First-principles data

Formula	Case	Method	Remark	log10 of the ZPE-corrected forward rate constant in s⁻¹ at 125 °C	log10 of the ZPE-corrected forward rate constant in s⁻¹ at 400 °C
an O vacancy near the interface of amorphous HfO2 on amorphous In3GaZn2O8	1.2 Å into the amorphous HfO2 from interface 2, total charge +2, reaction: H in the O vacancy + H on a nearby anion → the vacancy + H2	HISS + transition-state theory with a kT/h prefactor	one path at one site in one model; an end point may not be fully relaxed; may include a change elsewhere in the stack; the reactants have a lower arrangement; not checked against measurements	4.4	8.1